Calculated properties

## magnesium lutetium tantalum oxide (Mg2LuTaO6) [R3, no. 146]
DFT-r2SCAN results
B_0: 162 GPa